Simulation summary

When PH3 on 1 ML H-capped Si(111) (one H atop each top Si) (molecular adsorbate, areal density 0.87 nm⁻²) is calculated with CCSD(T)-corrected RPA+rSE//r2SCAN+rVV10 (remark: not checked against measurements), the E_ads (negative for stable adsorption) is -0.13 eV.

We ran rev-vdW-DF2 on HNMe2 adsorbed on Ru(0001), with a full layer of H in fcc hollows (molecular adsorbate, areal density 0.99 nm⁻²) (remark: not checked against measurements) and found that its E_ads (negative for stable adsorption) is -0.58 eV.

We ran rev-vdW-DF2 on the PF3 adsorbate on a tetragonal MoSi2(112) slab with Si termination and a pre-existing Si adlayer of 15.7 atoms/nm² (1.65 nm² surface supercell) (remark: this method missed its lab check on clean surfaces; the search may have missed a lower arrangement of the layer; the layer is metastable) and found that its adsorption energy (negative values indicate binding) is -0.42 eV.

When N2O adsorbed on hydroxylated monoclinic HfO2(-111), with 2.3 terminal OH and 2.3 bridging OH per nm² (coverage 0.76 per nm², intact) is calculated with HSE06-D3//r2SCAN+rVV10 (remark: not checked against measurements), the E_ads (negative for stable adsorption) is -0.56 eV.

We ran rev-vdW-DF2 on the iodine adatom on the HfSi (210) facet terminated by Si (axis convention b < c < a) (remark: this method missed its lab check) and found that its adsorption energy (negative values indicate binding) is -2.94 eV and its ΔE_form (ref. HI(g) and H2(g)) is -1.81 eV.

We ran rev-vdW-DF2//r2SCAN+rVV10 on NH3 adsorbed on hydroxylated m-ZrO2(-111), 4.5 bridging OH nm⁻² (molecular adsorbate, areal density 0.75 nm⁻²) (remark: not checked against measurements; a bond of the surface opens) and found that its E_ads (negative for stable adsorption) is -1.18 eV.

When BiMe3 adsorbed on α-cristobalite SiO2(101) with 4.9 single silanols per nm² (coverage 0.61 per nm², intact) is calculated with RPBE-D3//r2SCAN+rVV10 (remark: the same calculation in r2SCAN+rVV10 missed its lab check), the E_ads (negative for stable adsorption) is -0.46 eV.

When atomic I adsorbed on Si-terminated CoSi2(111) precovered with 7.2 I per nm² (1.12 nm² surface supercell) is calculated with r2SCAN+rVV10//rev-vdW-DF2 (remark: the same calculation in rev-vdW-DF2 missed its lab check on clean surfaces), the adsorption energy (negative values indicate binding) is -1.89 eV and the ΔE_ads relative to the clean surface (positive = weaker adsorption) is 0.75 eV.